We ran rev-vdW-DF2 on SiH3SiH2 adsorbed on Ru/Si-terminated CsCl-type RuSi(110) precovered with 14.4 F per nm² (0.97 nm² cell) (remark: the surface itself rearranges; the layer rearranges into a lower form than its reference; an adsorbed state may be short-lived; the search may have missed a lower arrangement of the layer; may include a further rebuilding of the surface; the layer is metastable) and found that its shortest Si-Ru distance (adsorbate Si, surface Ru) is 2.44 Å, its nearest-neighbor distance from adsorbate Si to surface Si is 2.89 Å, its shortest H-Ru distance (adsorbate H, surface Ru) is 1.66 Å, its longest silicon-hydrogen bond length in the adsorbate is 1.82 Å and its adsorbate Si–Si bond length is 2.37 Å.